DFT (PBEsol) run on BeMgTe4Zn2 (11-20) [P3m1], film 10.6 angstroms in thickness finished: electron affinity = 3.24 eV
HISS+SOC run on Sc2GeS [R-3m], (10-10) surface, 6.4 Å film (remark: doubtful: it includes the strain energy of another functional's geometry) finished: surface energy = 1.64 J/m2